First-principles data

compound	symmetry	case	theory	result
monoclinic TaInCa2O6	C2/m	-	DFT (r2SCAN)	O 2p electron count per atom (filled states) 5.1; occupied O 2p band center relative to the valence band maximum -1.76 eV
HfTiRuRh	F-43m	99Ru Mössbauer spectrum	DFT (r2SCAN)	Ru isomer shift δ (vs. Ru metal) -0.01 mm/s; Ru Mössbauer quadrupole coupling constant e²qQ 0.00 mm/s